Calculated properties

We ran PET-OMAD-S (machine-learned potential) on B₃InN₄ (P4̄3m, cubic) and found that its lowest optical phonon at the zone centre (negative if imaginary) is 279.7 cm⁻¹, its mean lattice thermal conductivity at 300 K is 16.43 W/(m K) and its mean lattice thermal conductivity at 300 K with a single isotope of each element is 16.61 W/(m K).
As measured, unstrained B (β-rhombohedral, R-3m) has a hole mass of 1.8 m_e. We ran PBEsol+D3(BJ) on alpha-boron (R3̄m, rhombohedral) ((101̄0) in-plane biaxial strain of -2.4%) and found that its hole mass (harmonic mean over directions) is 0.274 m_e.
As measured, BaO (Fm-3m) has a shear modulus of 36 GPa (298 K), a C11 of 126 GPa, a C12 of 50 GPa and a C44 of 34.4 GPa (rocksalt). We ran DFT-LDA on rock-salt barium oxide and found that its shear modulus (Hill average) is 40.68 GPa, its Young's modulus (Hill average) is 105.4 GPa, its elastic constant C11 is 155.8 GPa, its elastic constant C12 is 51.28 GPa, its elastic constant C44 is 34.37 GPa and its highest zone-centre vibration of the computed cell is 168.1 cm⁻¹.
When L10 IrNb is calculated with DFT-LDA, the lowest optical phonon at the zone centre (negative if imaginary) is 151.5 cm⁻¹.